DFT results

formula & case & theory & remark & log10 of the uptake rate on Mo2N(001) over that on SiO2 at 150 °C & log10 of the uptake rate on Mo2N(001) over that on SiO2 at 250 °C & log10 of the uptake rate on Mo2N(001) over that on SiO2 at 350 °C \\
\hline
bare β-Mo2N(001) versus amorphous SiO2 with 4.1 OH per nm² & initial uptake of HfCl4 with no inhibitor, precursor at 10 Pa & transition-state theory on rev-vdW-DF2//r2SCAN+rVV10 (no better than guessing on published processes) & this method missed its lab check on sticking probabilities; first steps on ideal surfaces, not a film's selectivity; one patch of a glass that a learned potential made; the slab has a lower form; this approach missed its lab check on selectivity; uptake on Mo2N(001) may be too high & 0.1 & 0.4 & 1 \\